Simulation summary

Calculations on a sheet of AlGa5Se6 with LAK (remark: doubtful: it includes the strain energy of another functional's geometry) yield a ΔE_mix vs. isostructural 2D GaSe and 2D AlSe of -4.385 meV atom⁻¹.

With LDA, we obtain for a sheet of Al5GaSe6 (remark: doubtful: it includes the strain energy of another functional's geometry) a ΔE_mix vs. isostructural 2D GaSe and 2D AlSe of -3.574 meV atom⁻¹.